Computed values

r2SCAN gives LaAu2ZnSi (I-4m2) a spectral width of the indefinite-permittivity range of 0.00 eV and a mean imaginary part of the interband dielectric function from 800 to 2500 nm of 29.